DFT results

Mn4FeNi5 (No. 12)
functional: GAM
mean density of states in a window of roughly ±0.2 eV centred on EF: 0.823 states/eV per atom
spin polarization near the Fermi level: -64.56 %
maximum local spin moment: 3.698 μ_B

VPd2, (100) film, about 12 Å thick
functional: PBEsol
work function Φ: 4.5 eV

NaLi2CrO4 (No. 121), (100) facet, 10.0 Å film
functional: HSE06
calculated band-gap energy: 2.2 eV

wurtzite CdSe (P63mc), Be substituting for Cd, 12.5% Be
functional: HSE06
lattice parameter a: 4.250 Å
c lattice constant: 6.961 Å
⟨d⟩ from the doped site to its 4 NNs: 2.317 Å
lattice volume change on a per-atom basis: -6.194 %

MnNi4Si2Ge4 (I-42m)
functional: PBEsol
mean density of states in a window of roughly ±0.4 eV centred on EF: 0.440 states/eV per atom
spin polarization near the Fermi level: -16.19 %
maximum local spin moment: 3.751 μ_B
mixing energy relative to MnNi4Ge6 and MnNi4Si6 in the I-42m structure: 0.587 meV atom⁻¹

BiPTe3 (C2/m)
functional: HSE06+D3(BJ)
calculated band-gap energy: 0.6 eV

CoAl (No. 156), Cu-on-Co substitution (site 2 of 4), 25% Cu
functional: BLYP
mean density of states in a window of roughly ±0.4 eV centred on EF: 0.857 states/eV per atom
spin polarization near the Fermi level: -26.64 %
total spin magnetic moment of the cell: 1.853 μ_B
maximum local spin moment: 0.996 μ_B

FePtNi2 (No. 123), Mn-on-Fe substitution, 1 in 8
functional: PBEsol+DMFT
largest persistent d-electron local moment in the paramagnet: 3.730 μ_B
largest instantaneous d-shell magnetic moment: 3.861 μ_B

CrRuIrGa (No. 216), (110) facet, 4.2 Å film
functional: LDA
remark: not the ground state
maximum local spin moment: 0.001 μ_B

hexagonal BaTiO3 (No. 194), H-on-O substitution (site 1 of 2), 1 in 18
functional: PBEsol
calculated width of the largest electronic gap close to EF: 2.152 eV
calculated highest occupied to lowest unoccupied eigenvalue gap: 0.000 eV
experiment: BaTiO3 (P4mm): band gap = 3.3 eV (n-type)

NbW2S3Te3 (No. 8), neutral W vacancy defect (10-fold site), 27-atom cell
functional: r2SCAN+rVV10
displacement d_max of the most displaced host atom: 0.154 Å

TlO3Cl (No. 160), neutral Tl vacancy defect, 35-atom cell
functional: r2SCAN
remark: doubtful
total spin magnetic moment of the cell: 0.387 μ_B
maximum local spin moment: 0.020 μ_B

Ta2WMoN4 (No. 10), neutral Mo vacancy defect, 32-atom cell
functional: PBEsol
mean density of states in a window of roughly ±0.4 eV centred on EF: 0.340 states/eV per atom

In3Ga4AsSb6 (Cm), neutral In-on-Sb antisite (site 1 of 6), 42-atom cell, from the pure elements
functional: r2SCAN
remark: doubtful: it includes the strain energy of another functional's geometry
defect formation energy: 1.5 eV

CaSn2Br6 (No. 12)
functional: rVV10
calculated band-gap energy: 2.2 eV

Hg3Zn2Te5 (C2), Ag substituting for Hg (site 2 of 2), 1 in 9
functional: r2SCAN+SOC
remark: doubtful: it includes the strain energy of another functional's geometry
substitution energy: 0.5 eV